First-principles data

* Ag3SbTe4 [Pmn21, #31], Sn atom occupying a Sb lattice site, 1/4 substitution: r²SCAN energy of substitution -0.65 eV